[r2SCAN+rVV10] 1L CuLaP2Se6 (CuInP2S6 prototype), P↑, relaxed from a polar initial configuration (remark: not checked against measurements; another form is lower than the polar one): height difference h between the uppermost and lowermost atomic planes = 3.54 Å, 2D polarization P_z (+z upward, normal to the layers) = 0.160 pC/m, ΔV (vacuum above minus vacuum below) = 0.018 V
[LDA] monolayer α-In2Se3-type Al2SeTe2 whose planes run Se, Al, Te, Al, Te from the bottom, relaxed from a polar seed structure with metal-anion tetrahedra below and octahedra above (remark: not checked against measurements; rough, as the gap is nearly or fully closed; another form is lower than the polar one): height difference h between the uppermost and lowermost atomic planes = 6.67 Å, height of the central anion layer above the metals' mean position = 0.420 Å, 2D polarization P_z (+z upward, normal to the layers) = -11.12 pC/m, ΔV (vacuum above minus vacuum below) = -1.256 V